DFT results

HSE predicts that F on O's site in β-TeO2 (Pbca) (site 8c at 0.21 0.08 0.67) has a (+1/−1) level relative to the valence band maximum of 2.65 eV and a (+1/−1) level's depth below the conduction band minimum of 0.65 eV. r2SCAN with HSE06 band edges predicts that a gallium-on-magnesium antisite (Ga_Mg) in orthorhombic MgGaF5 (#20) (remark: further charges may be stable) has a (+1/−1) level relative to the valence band maximum of 6.94 eV and a (+1/−1) level's depth below the conduction band minimum of 1.39 eV. r2SCAN+rVV10 with HSE06 band edges gives aluminum at the zinc position (Al_Zn) in cubic ordered Cd0.75Zn0.25Se (#215) a (+1/0) level relative to the valence band maximum of 1.68 eV and a (+1/0) level's depth below the conduction band minimum of 0.02 eV. r2SCAN with HSE06 band edges predicts that carbon at the nitrogen position (C_N) in monoclinic SrSiN2 (#14) (site 4e at 0.28 0.73 0.12) has a (+1/0) level relative to the valence band maximum of 0.54 eV, a (+1/0) level's depth below the conduction band minimum of 3.53 eV, a (0/−1) level relative to the valence band maximum of 1.54 eV and a (0/−1) level's depth below the conduction band minimum of 2.53 eV.